Simulation summary

When CuAlSi<sub>2</sub>As<sub>4</sub> (space group Pc, No. 7) is calculated with r2SCAN, the density is 4.39 g/cm³, the energy above competing phases is 19 meV/atom and the cohesive energy is 3.76 eV/atom.
When SnSbSF<sub>3</sub> (space group P1, No. 1) (gap: HSE06, wavelength: 589, thickness: 500) is calculated with r2SCAN with spin-orbit coupling, by independent particles and with the shift to HSE06's gap, where absorption reaches 1 per μm (remark: by direct transitions alone, 0.19 eV above the indirect gap), the photon energy at which absorption reaches 1 per μm with spin-orbit coupling is 3.48 eV.
When K<sub>2</sub>NaPO<sub>4</sub> (space group I-42m, No. 121) is calculated with r2SCAN+rVV10, the volume is 15.8 Å³ per atom.
We ran r2SCAN on SrZnSbAs (space group P4/nmm, No. 129) and found that its share of sunlight that a flat surface absorbs is 52 %, its plasmonic quality −ε1/ε2 at 555 nm is 0.00, its reflectance at 555 nm is 25 %, its transmittance of daylight through a film 10 nm thick is 61 %, its contrast of the reflectance between polarisations at 555 nm is 12 points and its ratio of the second-greatest to the greatest of the three principal plasma energies is 1.
When NaCdSb (space group P6<sub>3</sub>mc, No. 186) is calculated with r2SCAN+rVV10, the net magnetic moment is 0.00 μB per atom.
We ran r2SCAN+rVV10 on SiOTe (space group Cmc2<sub>1</sub>, No. 36) and found that its volume is 24.0 Å³ per atom.
We ran r2SCAN+rVV10 on La6TlIn (space group Fm-3m) and found that its formation energy is -0.36 eV per atom.
When silver metaniobate (space group R-3, No. 148) is calculated with HSE06, the theoretical band gap is 3.85 eV. Experiment gives AgNbO3 (perovskite) a band gap of 2.7 eV (approximate value).